DFT results

The removal of one surface atom as SiBr(g) on Si(100)-p(2×2) + 3.4 Br/nm², adsorbed on the bare buckled-dimer surface (periodic surface cell, 1.18 nm² in area) was studied in r2SCAN+rVV10 (remark: not checked against measurements; an upper bound), where its lowest removal energy found among the sites, with any ligands supplied by the surface equals 6.08 eV.